Calculated properties

crystal & symmetry & theory & result \\
\hline
Ti5GaAs2 & I4/mcm, #140 & r2SCAN meta-GGA & Ti 3d orbital occupancy per atom 3.0; occupied Ti 3d band center relative to the Fermi level -1.62 eV; Ga 4s orbital occupancy per atom 1.1; occupied Ga 4s band center relative to the Fermi level -7.19 eV; Ga 4p orbital occupancy per atom 2.6; occupied Ga 4p band center relative to the Fermi level -2.97 eV \\
silver gallium sulfide & Pmn21, #31 & r2SCAN meta-GGA & Ag 4d orbital occupancy per atom 9.8; occupied Ag 4d band center relative to the valence band maximum -3.61 eV; Ga 4s orbital occupancy per atom 1.0; occupied Ga 4s band center relative to the valence band maximum -8.94 eV; Ga 4p orbital occupancy per atom 1.7; S 3p orbital occupancy per atom 4.7 \\